DFT results

OH* → H* + O* on RhAl(110) (Al/Rh-terminated) with 8.9 O/nm² preadsorbed, surface cell area 1.01 nm² / harmonic transition-state theory on optB88-vdW//rev-vdW-DF2 (remark: the same calculation in rev-vdW-DF2 missed its lab check on clean surfaces' barriers; the surface itself rearranges; the layer rearranges into a higher form than its reference, and a lower one may exist; the barrier may be too high, as the path starts above the reactants' lowest state; may include a further rebuilding of the surface) / log10 of the backward rate constant in s⁻¹ (300 °C, per site at unit coverages): 4.2
step Si3H8* → SiH3SiH2* + SiH3* on the (100) surface of CoSi, Co/Si-terminated, precovered with 0.6 iPr-dad per nm², 1.56 nm² cell, iPr-dad: 1,4-diisopropyl-1,4-diazabutadiene / harmonic transition-state theory on RPBE//rev-vdW-DF2 / log10 of the backward rate constant in s⁻¹ (300 °C, per site at unit coverages): 4.6 / log10 of the reaction probability per collision from the gas (300 °C, if the layer doesn't block it): 0.0
the reaction SiI3CH3* → SiI2CH3* + I* on Si-terminated HfSi(210) (axes b < c < a) / harmonic transition-state theory on r²SCAN+rVV10//rev-vdW-DF2 (remark: the same calculation in rev-vdW-DF2 missed its lab check on barriers; it probably has a faster way to split; no saddle was found on the path) / log10 of the backward rate constant in s⁻¹ (300 °C, per site at unit coverages): 4.5 / log10 of the reaction probability per collision from the gas (300 °C): 0.0
splitting of Si3H8* into SiH3SiH2SiH2* and H* on Si-terminated RhSi(011) in the MnP structure type, indexed with b < a < c, precovered by 12.6 Si per square nanometre, surface cell area 1.58 nm² / harmonic transition-state theory on RPBE//rev-vdW-DF2 (remark: the search may have missed a lower arrangement of the layer) / log10 of the backward rate constant in s⁻¹ (300 °C, per site at unit coverages): 2.6 / log10 of the reaction probability per collision from the gas (300 °C): -10.9
reaction Ta((CH3)3CN)(N(CH3)2)3(NH2)* → Ta((CH3)3CN)(N(CH3)2)2(NH2)* + N(CH3)2* on N-terminated ε-TaN(10-11) / harmonic transition-state theory on optB88-vdW//rev-vdW-DF2 (remark: the same calculation in rev-vdW-DF2 missed its lab check on barriers) / log10 of the backward rate constant in s⁻¹ (300 °C, per site at unit coverages): -10.7
SiH2I2* → SiHI2* + H* on Si-terminated PtSi(011) (b < a < c) with 5.1 F nm⁻² preadsorbed, surface cell area 1.58 nm² / harmonic transition-state theory on RPBE//rev-vdW-DF2 / log10 of the backward rate constant in s⁻¹ (300 °C, per site at unit coverages): 10.8
CH3CH2I* → C2H5* + I* on Ru(0001) precovered with 9.8 CO/nm², surface cell area 1.02 nm² / harmonic transition-state theory on RPBE//rev-vdW-DF2 / log10 of the backward rate constant in s⁻¹ (300 °C, per site at unit coverages): 4.8
reaction MoCp2* → Mo(cyclo[CCHCHCHCH])(Cp)* + H* on Si-terminated hexagonal MoSi2(10-11) / harmonic transition-state theory on optB88-vdW//rev-vdW-DF2 (remark: the same calculation in rev-vdW-DF2 missed its lab check on barriers; a lower path, on which other bonds change too, may exist; a much lower path may exist) / log10 of the backward rate constant in s⁻¹ (300 °C, per site at unit coverages): -2.9
the reaction SiH2SiH2* → 2 SiH2* on Ni-terminated δ-Ni2Si(100) (axes b < a < c) precovered with 13.4 Si per nm², 1.05 nm² cell / harmonic transition-state theory on RPBE//rev-vdW-DF2 (remark: the barrier may be too high, as the path starts above the reactants' lowest state; the saddle has no imaginary mode on a rigid slab) / log10 of the backward rate constant in s⁻¹ (300 °C, per site at unit coverages): 3.3
reaction AlH(CH3)2* → AlH(CH3)* + CH3* on Al-terminated Al3Ta(110) whose surface already holds 3.6 N(CH3)2 per nm², surface cell area 1.4 nm² / harmonic transition-state theory on r²SCAN+rVV10//rev-vdW-DF2 (remark: the same calculation in rev-vdW-DF2 missed its lab check on clean surfaces' barriers; an adsorbed state may be short-lived; the layer rearranges into a higher form than its reference, and a lower one may exist; only an estimate, as no saddle converged) / log10 of the backward rate constant in s⁻¹ (300 °C, per site at unit coverages): 6.3
reaction NiCl2* → NiCl* + Cl* on Si-terminated NiSi2(111) precovered with 8.7 Cl per nm², surface cell area 1.15 nm² / harmonic transition-state theory on RPBE//rev-vdW-DF2 (remark: the surface itself rearranges; the layer rearranges into a higher form than its reference, and a lower one may exist; the saddle has no imaginary mode on a rigid slab) / log10 of the backward rate constant in s⁻¹ (300 °C, per site at unit coverages): 4.2
the reaction TaF5* → TaF4* + F* on Si-terminated TaSi2(10-12) precovered with 15.7 Si per nm², 1.53 nm² cell / harmonic transition-state theory on rev-vdW-DF2 (remark: this method missed its lab check on clean surfaces' barriers; the surface itself rearranges; the layer rearranges into a lower form than its reference; the layer has a lower arrangement that the search missed; the layer is metastable) / log10 of the backward rate constant in s⁻¹ (300 °C, per site at unit coverages): 10.1
the reaction Al(C2H5)3Cl* + RuCl3* → Al(C2H5)2Cl* + Ru(C2H5)Cl3* on Al/Ru-terminated RuAl(110) / harmonic transition-state theory on RPBE//rev-vdW-DF2 (remark: the barrier may be far too high, as the path may not begin at the reactant's lowest pose; no saddle, as the path falls straight to the products) / log10 of the backward rate constant in s⁻¹ (300 °C, per site at unit coverages): -2.0
the reaction SiClI3* → SiI3* + Cl* on Si-terminated C49-TiSi2(021) (axes a < c < b) / harmonic transition-state theory on rev-vdW-DF2 (remark: this method missed its lab check on barriers; the surface itself rearranges; an adsorbate has partly split; the path may rise further; only an estimate, as no saddle converged; further bonds break past the saddle) / log10 of the backward rate constant in s⁻¹ (300 °C, per site at unit coverages): -4.1
the reaction CH3CH(CH3)NC(CH3)N* → CH3CH(CH3)NCCH3* + N* on Al/Cu-terminated θ-CuAl2(101) / harmonic transition-state theory on optB88-vdW//rev-vdW-DF2 (remark: the same calculation in rev-vdW-DF2 missed its lab check on barriers; the surface itself rearranges; a lower minimum than the products' lies just after the saddle) / log10 of the backward rate constant in s⁻¹ (300 °C, per site at unit coverages): 1.8
reaction Si2H6* → 2 SiH3* on Ru/Si-terminated CsCl-type RuSi(110) precovered with 3.1 PF3 per nm², surface cell area 0.97 nm² / harmonic transition-state theory on optB88-vdW//rev-vdW-DF2 (remark: the same calculation in rev-vdW-DF2 missed its lab check on clean surfaces' barriers; the barrier may be too low, as DFT didn't follow the whole path) / log10 of the backward rate constant in s⁻¹ (300 °C, per site at unit coverages): 0.9 / log10 of the reaction probability per collision from the gas (300 °C, if the layer doesn't block it): 0.0
surface step CH3* + O* → CH2* + OH* on the (100) face of iridium / harmonic transition-state theory on RPBE//rev-vdW-DF2 / log10 of the backward rate constant in s⁻¹ (300 °C, per site at unit coverages): 3.0
the reaction Sc(N(CH3)2)2* + H* → Sc(N(CH3)2)* + HN(CH3)2* on Sc/Si-terminated ScSi(010) (axes c < a < b) / harmonic transition-state theory on optB88-vdW//rev-vdW-DF2 (remark: the same calculation in rev-vdW-DF2 missed its lab check on barriers; the saddle is only one stage's, and another may be higher; DFT didn't follow the whole path) / log10 of the backward rate constant in s⁻¹ (300 °C, per site at unit coverages): 12.2
H2* → 2 H* on C6H6-precovered Mo(321) (1.8 C6H6/nm²), surface cell area 1.67 nm² / harmonic transition-state theory on r²SCAN+rVV10//rev-vdW-DF2 (remark: the same calculation in rev-vdW-DF2 missed its lab check on clean surfaces' barriers) / log10 of the backward rate constant in s⁻¹ (300 °C, per site at unit coverages): 2.2 / log10 of the reaction probability per collision from the gas (300 °C, if the layer doesn't block it): 0.0
Si2H6* → SiH3SiH2* + H* step on CoSi2(111) with Si termination and 2.7 Cp per nm² preadsorbed, surface cell area 1.49 nm² / harmonic transition-state theory on RPBE//rev-vdW-DF2 (remark: the layer rearranges into a higher form than its reference, and a lower one may exist; the barrier may be far too high, as the path may not begin at the reactant's lowest pose; the search may have missed a lower arrangement of the layer; DFT didn't follow the whole path) / log10 of the backward rate constant in s⁻¹ (300 °C, per site at unit coverages): 4.2
the reaction acac* + H2O2* → Hacac* + OOH* on Cu(111), Hacac: acetylacetone (enol), acac: acetylacetonate / harmonic transition-state theory on r²SCAN+rVV10//rev-vdW-DF2 (remark: the same calculation in rev-vdW-DF2 missed its lab check on barriers) / log10 of the backward rate constant in s⁻¹ (300 °C, per site at unit coverages): 11.9
reaction Rh(EtCp)(cod)* + O* → Rh(cod)* + cyclo[C(CH2CH3)CH(O)CHCHCH]* on Rh(100), cod: 1,5-cyclooctadiene / harmonic transition-state theory on rev-vdW-DF2 (remark: this method missed its lab check on barriers; only an estimate, as no saddle converged) / log10 of the backward rate constant in s⁻¹ (300 °C, per site at unit coverages): -7.8
reaction Hf(CH3O)(MeCp)2N* → Hf(MeCp)2N* + CH3O* on Hf/N-terminated HfN(100) / harmonic transition-state theory on optB88-vdW//rev-vdW-DF2 (remark: the same calculation in rev-vdW-DF2 missed its lab check on barriers; an adsorbate's ring lies on the surface, and has nearly left its metal) / log10 of the backward rate constant in s⁻¹ (300 °C, per site at unit coverages): 1.4
dissociation of adsorbed AlCl₃ into adsorbed AlCl₂ and Cl on Co(0001) / harmonic transition-state theory on RPBE//rev-vdW-DF2 (remark: it probably has a faster way to split; an earlier saddle may be higher; a reactant or product has no intact minimum) / log10 of the backward rate constant in s⁻¹ (300 °C, per site at unit coverages): 10.4